Simulation summary

GaBa2N (space group Pnma, no. 62); HSE; calculated energy gap 0.0 eV
WRb3Cl2F6 (space group P-3m1, no. 164); HSE; calculated energy gap 2.2 eV
CdNaKO2 (space group C2/c, no. 15); HSE; calculated energy gap 2.5 eV
GaAgGeO4 (space group I-4, no. 82); HSE; calculated energy gap 2.9 eV
orthorhombic SnAg3; r²SCAN; calculated energy gap 0.0 eV [lab value: band gap = 0 eV (a metal, no gap)]
YAuGa5 (space group P4/mmm); r²SCAN; calculated energy gap 0.0 eV
InZn2Sc8 (space group C2/m, no. 12); r²SCAN; calculated energy gap 0.0 eV
Fe13O14 (space group R-3); HSE; calculated energy gap 0.9 eV
ZnP (space group Pbca, no. 61); HSE; calculated energy gap 1.4 eV
W3NbTa6 (space group P2_1/m, no. 11); r²SCAN; calculated energy gap 0.0 eV
CrAsSe (space group Pca2_1, no. 29); HSE; calculated energy gap 1.5 eV
SrPd2Ag2Al (space group Cmmm); r²SCAN; calculated energy gap 0.0 eV
C20H14F2O3 (space group P-1, no. 2); r²SCAN+rVV10; calculated energy gap 3.1 eV
BaYAuS3 (space group Cmcm); HSE; calculated energy gap 2.5 eV
C14H20N2O3S (space group P-1); HSE; calculated energy gap 4.1 eV
ScSrTlBr6 (space group P-31c, no. 163); r²SCAN+rVV10; calculated energy gap 2.9 eV